First-principles data

bare Ru(0001), full inhibitor layer of (3-aminopropyl)triethoxysilane (bound by APTES → SiC9H22NO3* + ½ H2), 1.57 nm² cell, 1.3 molecules per nm² by r2SCAN+rVV10 -> average length of the N–Ru bonds anchoring the molecules to the surface 2.19 angstrom, average length of the C–Ru bonds anchoring the molecules to the surface 2.17 angstrom, average length of the O–Ru bonds anchoring the molecules to the surface 2.31 angstrom, mean Bader charge summed over the atoms of a molecule's largest adsorbed fragment -0.39 e, Δμ per cell vs. the uninhibited surface (positive for positive end outward) 2.18 e Å